DFT results

Q: What does rev-vdW-DF2 give for the clean MgO(100) surface with an adsorbed Sn_6 cluster (lowest form found, unreacted with the surface) (remark: the same calculation in r2SCAN+rVV10 missed its lab check)?
A: The energy gain per atom on clustering of isolated adatoms (positive if clustering is favorable) is 1.52 eV, the dissociation energy for loss of one atom as an isolated adatom is 2.08 eV, the dissociation energy into adsorbed 4-atom and 2-atom clusters is 1.68 eV and the dissociation energy into adsorbed 3-atom and 3-atom clusters is 2.67 eV.

Task: estimate the r2SCAN+rVV10 result for Bi3/Ru(0001) (lowest form found, unreacted with the surface) (remark: this method missed its lab check).
Answer: energy gain per atom on clustering of isolated adatoms (positive if clustering is favorable) 0.06 eV, dissociation energy for loss of one atom as an isolated adatom 0.10 eV and energy released per atom on forming the adsorbed cluster from free gas-phase atoms (positive if exothermic) 4.36 eV

Q: What does r2SCAN+rVV10 give for a 3-atom Cu cluster on bare WC(0001), ending in W (lowest form found, unreacted with the surface) (remark: this method missed its lab check)?
A: The energy gain per atom on clustering of isolated adatoms (positive if clustering is favorable) is 0.13 eV, the dissociation energy for loss of one atom as an isolated adatom is 0.38 eV, the formation energy per atom with respect to bulk metal is 0.18 eV and the energy released per atom on forming the adsorbed cluster from free gas-phase atoms (positive if exothermic) is 3.95 eV.

Q: What does r2SCAN+rVV10 give for Ir4 cluster on freestanding monolayer MoS2 with one in 16 top S atoms missing (lowest form found, unreacted with the surface) (remark: this method missed its lab check; each separated part has a vacancy of its own)?
A: The energy gain per atom on clustering of isolated adatoms (positive if clustering is favorable) is 0.02 eV, the dissociation energy for loss of one atom as an isolated adatom is 0.44 eV and the dissociation energy into adsorbed 2-atom and 2-atom clusters is 1.73 eV.

Task: estimate the DFT (PBEsol) result for cluster of 2 Au atoms on Si(111) terminated by a single H on each top Si atom (lowest form found, including any reaction with the surface) (remark: the same calculation in r2SCAN+rVV10 missed its lab check; it reacts with the surface, and a lower structure may well be missing).
Answer: energy gain per atom on clustering of isolated adatoms (positive if clustering is favorable) 1.21 eV, formation energy per atom with respect to bulk metal 1.02 eV and energy released per atom on forming the adsorbed cluster from free gas-phase atoms (positive if exothermic) 2.71 eV

Task: estimate the RPBE result for Mo cluster with 6 atoms on Mo(110) (lowest form found, unreacted with the surface) (remark: the same calculation in r2SCAN+rVV10 missed its lab check).
Answer: energy gain per atom on clustering of isolated adatoms (positive if clustering is favorable) 0.41 eV, dissociation energy for loss of one atom as an isolated adatom 0.76 eV, formation energy per atom with respect to bulk metal 0.53 eV, energy released per atom on forming the adsorbed cluster from free gas-phase atoms (positive if exothermic) 5.12 eV, dissociation energy into adsorbed 4-atom and 2-atom clusters 0.72 eV and dissociation energy into adsorbed 3-atom and 3-atom clusters 1.00 eV

Task: estimate the DFT (PBEsol) result for a cluster of 6 Ir atoms on pristine, unpassivated wurtzite ZnO(10-10) (lowest form found, unreacted with the surface) (remark: the same calculation in r2SCAN+rVV10 missed its lab check; a larger cell may hold a lower, longer shape; rests on an intact structure that is metastable against reacting with the surface).
Answer: energy gain per atom on clustering of isolated adatoms (positive if clustering is favorable) 2.78 eV, dissociation energy for loss of one atom as an isolated adatom 3.63 eV, formation energy per atom with respect to bulk metal 2.52 eV, energy released per atom on forming the adsorbed cluster from free gas-phase atoms (positive if exothermic) 5.86 eV and dissociation energy into adsorbed 4-atom and 2-atom clusters 4.33 eV

Q: What does rev-vdW-DF2 give for 4-atom aluminum nucleus on α-cristobalite SiO2(101) bearing 4.9 single (non-geminal) silanols per nm² (lowest form found, unreacted with the surface) (remark: the same calculation in r2SCAN+rVV10 missed its lab check; rests on an intact structure that is metastable against reacting with the surface)?
A: The energy gain per atom on clustering of isolated adatoms (positive if clustering is favorable) is 1.05 eV, the formation energy per atom with respect to bulk metal is 1.60 eV, the energy released per atom on forming the adsorbed cluster from free gas-phase atoms (positive if exothermic) is 1.75 eV and the dissociation energy into adsorbed 2-atom and 2-atom clusters is 2.34 eV.

Task: estimate the rev-vdW-DF2 result for Co_5 on clean monoclinic HfO2(-111) (lowest form found, unreacted with the surface) (remark: the same calculation in r2SCAN+rVV10 missed its lab check; rests on an intact structure that is metastable against reacting with the surface; the flat form isn't level).
Answer: energy gain per atom on clustering of isolated adatoms (positive if clustering is favorable) 1.54 eV and dissociation energy for loss of one atom as an isolated adatom 1.80 eV

Task: estimate the DFT (PBEsol) result for Ti_2 on hydroxylated α-Al2O3(0001) (15.3 bridging OH nm⁻²) (lowest form found, including any reaction with the surface) (remark: the same calculation in r2SCAN+rVV10 missed its lab check; it reacts with the surface, and a lower structure may well be missing).
Answer: energy gain per atom on clustering of isolated adatoms (positive if clustering is favorable) 2.19 eV, formation energy per atom with respect to bulk metal 2.12 eV and energy released per atom on forming the adsorbed cluster from free gas-phase atoms (positive if exothermic) 3.70 eV

Q: What does rev-vdW-DF2 give for Sn6 cluster adsorbed on graphene (lowest form found, unreacted with the surface) (remark: the same calculation in r2SCAN+rVV10 missed its lab check)?
A: The energy gain per atom on clustering of isolated adatoms (positive if clustering is favorable) is 2.26 eV, the dissociation energy for loss of one atom as an isolated adatom is 3.08 eV, the dissociation energy into adsorbed 4-atom and 2-atom clusters is 3.61 eV and the dissociation energy into adsorbed 3-atom and 3-atom clusters is 4.25 eV.

Task: estimate the RPBE result for a cluster of 6 Ag atoms on TiN(111) where the next N layer is replaced in full by O (lowest form found, unreacted with the surface) (remark: the same calculation in r2SCAN+rVV10 missed its lab check; an idealized termination).
Answer: energy gain per atom on clustering of isolated adatoms (positive if clustering is favorable) 0.68 eV, dissociation energy for loss of one atom as an isolated adatom 0.36 eV, formation energy per atom with respect to bulk metal 0.80 eV, energy released per atom on forming the adsorbed cluster from free gas-phase atoms (positive if exothermic) 1.21 eV, dissociation energy into adsorbed 4-atom and 2-atom clusters 1.06 eV and dissociation energy into adsorbed 3-atom and 3-atom clusters 0.07 eV

Q: What does rev-vdW-DF2 give for Mo_5 supported on single-layer h-BN (lowest form found, unreacted with the surface) (remark: the same calculation in r2SCAN+rVV10 missed its lab check)?
A: The energy gain per atom on clustering of isolated adatoms (positive if clustering is favorable) is 3.30 eV, the dissociation energy for loss of one atom as an isolated adatom is 4.48 eV, the formation energy per atom with respect to bulk metal is 3.20 eV, the energy released per atom on forming the adsorbed cluster from free gas-phase atoms (positive if exothermic) is 3.56 eV and the dissociation energy into adsorbed 3-atom and 2-atom clusters is 4.44 eV.

Q: What does r2SCAN+rVV10 give for a 5-atom Co cluster on Ag(111) (lowest form found, unreacted with the surface) (remark: this method missed its lab check)?
A: The energy gain per atom on clustering of isolated adatoms (positive if clustering is favorable) is 0.69 eV, the dissociation energy for loss of one atom as an isolated adatom is 1.04 eV, the energy released per atom on forming the adsorbed cluster from free gas-phase atoms (positive if exothermic) is 3.29 eV and the dissociation energy into adsorbed 3-atom and 2-atom clusters is 1.62 eV.

Q: What does DFT (PBEsol) give for the clean InP(110) surface with an adsorbed Cu_2 cluster (lowest form found, unreacted with the surface) (remark: the same calculation in r2SCAN+rVV10 missed its lab check; an atom lies within the surface; includes the cost of raising sunken adatoms to the surface; rests on an intact structure that is metastable against reacting with the surface)?
A: The energy gain per atom on clustering of isolated adatoms (positive if clustering is favorable) is 0.38 eV and the dissociation energy for loss of one atom as an isolated adatom is 0.77 eV.

Task: estimate the r2SCAN+rVV10 result for a cluster of 6 Cu atoms on adsorbate-free Ge(100) in the p(2×2) buckled-dimer reconstruction (lowest form found, unreacted with the surface) (remark: this method missed its lab check; an atom lies within the surface; includes the cost of raising sunken adatoms to the surface).
Answer: energy gain per atom on clustering of isolated adatoms (positive if clustering is favorable) 0.38 eV

Task: estimate the RPBE result for a 4-atom Ti cluster on Co(0001) (lowest form found, unreacted with the surface) (remark: the same calculation in r2SCAN+rVV10 missed its lab check; its magnetic state differs between methods).
Answer: energy gain per atom on clustering of isolated adatoms (positive if clustering is favorable) -0.01 eV, dissociation energy for loss of one atom as an isolated adatom -0.10 eV, formation energy per atom with respect to bulk metal 0.03 eV, energy released per atom on forming the adsorbed cluster from free gas-phase atoms (positive if exothermic) 4.78 eV and dissociation energy into adsorbed 2-atom and 2-atom clusters 0.18 eV

Q: What does RPBE give for a 5-atom Mn cluster on W(110) (lowest form found, unreacted with the surface) (remark: the same calculation in r2SCAN+rVV10 missed its lab check)?
A: The energy gain per atom on clustering of isolated adatoms (positive if clustering is favorable) is 0.23 eV, the dissociation energy for loss of one atom as an isolated adatom is 0.41 eV, the energy released per atom on forming the adsorbed cluster from free gas-phase atoms (positive if exothermic) is 3.28 eV and the dissociation energy into adsorbed 3-atom and 2-atom clusters is 0.49 eV.

Task: estimate the RPBE result for the clean TaC(100) surface with an adsorbed Ti_5 cluster (lowest form found, unreacted with the surface) (remark: the same calculation in r2SCAN+rVV10 missed its lab check).
Answer: energy gain per atom on clustering of isolated adatoms (positive if clustering is favorable) 0.90 eV, dissociation energy for loss of one atom as an isolated adatom 0.83 eV, formation energy per atom with respect to bulk metal 0.56 eV, energy released per atom on forming the adsorbed cluster from free gas-phase atoms (positive if exothermic) 4.25 eV and dissociation energy into adsorbed 3-atom and 2-atom clusters 1.61 eV

Q: What does DFT (PBEsol) give for the clean α-MoO3(010) surface with an adsorbed Ir_5 cluster (lowest form found, unreacted with the surface) (remark: the same calculation in r2SCAN+rVV10 missed its lab check)?
A: The energy gain per atom on clustering of isolated adatoms (positive if clustering is favorable) is 0.79 eV, the formation energy per atom with respect to bulk metal is 2.50 eV, the energy released per atom on forming the adsorbed cluster from free gas-phase atoms (positive if exothermic) is 5.88 eV and the dissociation energy into adsorbed 3-atom and 2-atom clusters is 1.54 eV.

Q: What does DFT (PBEsol) give for a 4-atom In cluster on Cu(111) (lowest form found, unreacted with the surface) (remark: the same calculation in r2SCAN+rVV10 missed its lab check)?
A: The energy gain per atom on clustering of isolated adatoms (positive if clustering is favorable) is 0.07 eV, the dissociation energy for loss of one atom as an isolated adatom is 0.17 eV, the energy released per atom on forming the adsorbed cluster from free gas-phase atoms (positive if exothermic) is 2.99 eV and the dissociation energy into adsorbed 2-atom and 2-atom clusters is 0.26 eV.

Q: What does DFT (PBEsol) give for Al2/Ti(0001) (lowest form found, unreacted with the surface) (remark: the same calculation in r2SCAN+rVV10 missed its lab check; the program warned about an electronic state; the slab's magnetism may be an artefact)?
A: The energy gain per atom on clustering of isolated adatoms (positive if clustering is favorable) is 0.13 eV, the dissociation energy for loss of one atom as an isolated adatom is 0.27 eV, the formation energy per atom with respect to bulk metal is -0.25 eV and the energy released per atom on forming the adsorbed cluster from free gas-phase atoms (positive if exothermic) is 4.06 eV.

Q: What does HSE06+D3(BJ)//r2SCAN+rVV10 give for W_2/ML-WS2 (ML = monolayer) (lowest form found, unreacted with the surface) (remark: the same calculation in r2SCAN+rVV10 missed its lab check; rests on an intact structure that is metastable against reacting with the surface)?
A: The energy gain per atom on clustering of isolated adatoms (positive if clustering is favorable) is 1.37 eV, the dissociation energy for loss of one atom as an isolated adatom is 2.75 eV and the energy released per atom on forming the adsorbed cluster from free gas-phase atoms (positive if exothermic) is 2.94 eV.

Task: estimate the DFT (PBEsol) result for a 2-atom Ir cluster on β-Si3N4(10-10) with 4.5 NH2 and 4.5 NH per nm² (lowest form found, unreacted with the surface) (remark: the same calculation in r2SCAN+rVV10 missed its lab check; an atom lies within the surface; a lower flat form between the capping groups may have been missed; rests on an intact structure that is metastable against reacting with the surface).
Answer: energy gain per atom on clustering of isolated adatoms (positive if clustering is favorable) 0.70 eV and dissociation energy for loss of one atom as an isolated adatom 1.41 eV

Task: estimate the RPBE result for a 6-atom Ta cluster on bare tetragonal W2N(001), of the β-Mo2N type (lowest form found, unreacted with the surface) (remark: the same calculation in r2SCAN+rVV10 missed its lab check; a larger cell may hold a lower, longer shape; rests on an intact structure that is metastable against reacting with the surface; the surface is metastable, as it has a lower form).
Answer: energy gain per atom on clustering of isolated adatoms (positive if clustering is favorable) 0.80 eV, dissociation energy for loss of one atom as an isolated adatom 0.97 eV, formation energy per atom with respect to bulk metal 0.89 eV, energy released per atom on forming the adsorbed cluster from free gas-phase atoms (positive if exothermic) 6.59 eV, dissociation energy into adsorbed 4-atom and 2-atom clusters 1.43 eV and dissociation energy into adsorbed 3-atom and 3-atom clusters 2.06 eV

Task: estimate the DFT (PBEsol) result for Sn_5/ML-WSe2 (ML = monolayer) (lowest form found, unreacted with the surface) (remark: the same calculation in r2SCAN+rVV10 missed its lab check; a cluster changed between flat and heaped in this method).
Answer: energy gain per atom on clustering of isolated adatoms (positive if clustering is favorable) 1.82 eV, dissociation energy for loss of one atom as an isolated adatom 2.50 eV and dissociation energy into adsorbed 3-atom and 2-atom clusters 3.08 eV

Q: What does rev-vdW-DF2 give for Ir_3 on ML 1T-HfS2 (lowest form found, including any reaction with the surface) (remark: the same calculation in r2SCAN+rVV10 missed its lab check; it reacts with the surface, and a lower structure may well be missing)?
A: The energy gain per atom on clustering of isolated adatoms (positive if clustering is favorable) is 1.19 eV, the formation energy per atom with respect to bulk metal is 1.27 eV and the energy released per atom on forming the adsorbed cluster from free gas-phase atoms (positive if exothermic) is 6.44 eV.

Q: What does r2SCAN+rVV10 give for a 4-atom Cu cluster on bare ZrN(100) (lowest form found, unreacted with the surface) (remark: this method missed its lab check; the flat form isn't level)?
A: The energy gain per atom on clustering of isolated adatoms (positive if clustering is favorable) is 0.66 eV, the dissociation energy for loss of one atom as an isolated adatom is 1.19 eV, the formation energy per atom with respect to bulk metal is 1.00 eV, the energy released per atom on forming the adsorbed cluster from free gas-phase atoms (positive if exothermic) is 3.14 eV and the dissociation energy into adsorbed 2-atom and 2-atom clusters is 1.16 eV.

Q: What does DFT (PBEsol) give for a 4-atom Cu cluster on Al(111) (lowest form found, unreacted with the surface) (remark: the same calculation in r2SCAN+rVV10 missed its lab check)?
A: The energy gain per atom on clustering of isolated adatoms (positive if clustering is favorable) is 0.46 eV, the dissociation energy for loss of one atom as an isolated adatom is 0.64 eV, the formation energy per atom with respect to bulk metal is 0.46 eV, the energy released per atom on forming the adsorbed cluster from free gas-phase atoms (positive if exothermic) is 3.61 eV and the dissociation energy into adsorbed 2-atom and 2-atom clusters is 0.93 eV.

Q: What does DFT (PBEsol) give for a 5-atom Au cluster on Pt(111) (lowest form found, unreacted with the surface) (remark: the same calculation in r2SCAN+rVV10 missed its lab check; a larger cell may hold a lower, longer shape)?
A: The energy gain per atom on clustering of isolated adatoms (positive if clustering is favorable) is 0.30 eV, the dissociation energy for loss of one atom as an isolated adatom is 0.49 eV, the formation energy per atom with respect to bulk metal is 0.21 eV, the energy released per atom on forming the adsorbed cluster from free gas-phase atoms (positive if exothermic) is 3.53 eV and the dissociation energy into adsorbed 3-atom and 2-atom clusters is 0.71 eV.

Q: What does DFT (PBEsol) give for the clean TiC(100) surface with an adsorbed W_6 cluster (lowest form found, unreacted with the surface) (remark: the same calculation in r2SCAN+rVV10 missed its lab check)?
A: The energy gain per atom on clustering of isolated adatoms (positive if clustering is favorable) is 1.35 eV, the dissociation energy for loss of one atom as an isolated adatom is 1.82 eV, the formation energy per atom with respect to bulk metal is 1.88 eV, the energy released per atom on forming the adsorbed cluster from free gas-phase atoms (positive if exothermic) is 7.26 eV and the dissociation energy into adsorbed 4-atom and 2-atom clusters is 2.67 eV.

Task: estimate the r2SCAN+rVV10 result for the clean GaN(10-10) surface with an adsorbed W_5 cluster (lowest form found, unreacted with the surface) (remark: this method missed its lab check; a larger cell may hold a lower, longer shape; rests on an intact structure that is metastable against reacting with the surface; the program warned about an electronic state).
Answer: energy gain per atom on clustering of isolated adatoms (positive if clustering is favorable) 1.45 eV, dissociation energy for loss of one atom as an isolated adatom 2.07 eV, formation energy per atom with respect to bulk metal 2.70 eV, energy released per atom on forming the adsorbed cluster from free gas-phase atoms (positive if exothermic) 5.65 eV and dissociation energy into adsorbed 3-atom and 2-atom clusters 2.73 eV